Simulation summary

CsMgPdCl₆ (C2, no. 5) was studied in r2SCAN+rVV10 shifted to the HSE06 gap, where its index of refraction at 589 nm along a principal axis tilted 17° from a equals 1.84, its refractive index (589 nm, 19° from c) equals 1.88 and its refractive index nb at 589 nm equals 1.91. Within r2SCAN meta-GGA, Sc₂PtGe (P2₁/m, no. 11) is found to have a volume per atom of 19.1 Å³/atom. Within r2SCAN+U, MnIrO₄ (I4₁md, no. 109) is found to have an average imaginary part of the interband relative permittivity (800–2500 nm) of 14. Within r2SCAN meta-GGA, MnRh₁₄Ir (P4/mmm, no. 123) is found to have a Mn-projected spin moment magnitude from a calculation with spin-orbit coupling of 3.79 μB.